Calculated properties

r2SCAN+rVV10 gives scandium replacing tungsten in trirutile WV2O6 (1 of 4 replaced) a density of states within about 0.4 eV of the Fermi level of 0.350 states/eV per atom, a spin polarisation near the Fermi level of 99.40 %, a net spin moment of the cell of 13 μB and a largest spin moment on one atom of 1.498 μB.